compound  symmetry  system  method  result
TaAu5  P4/mmm, tetragonal  [100] axis strained uniaxially by -0.75%  DFT (LDA)  density of states within about 0.2 eV of the Fermi level 0.470 states/eV per atom; energy relative to the unstrained cell 0.452 meV/atom; uniaxial stress, positive in tension -1.096 GPa
Sc2TiNbGe2  P-4m2, tetragonal  (001) plane strained biaxially by -1.5%  DFT-PBEsol  density of states within about 0.2 eV of the Fermi level 0.934 states/eV per atom; energy relative to the unstrained cell 6.022 meV/atom; mean in-plane stress, positive in tension -3.380 GPa